Computed values

TaSe2, 2D form, -3% uniaxial strain along the shortest lattice vector; PBEsol; electronic density of states near the Fermi level (within about 0.2 eV) 0.790 states/eV per atom; strain-induced change in total energy 10.28 meV/atom; 2D uniaxial stress σ (positive in tension) -3.151 N/m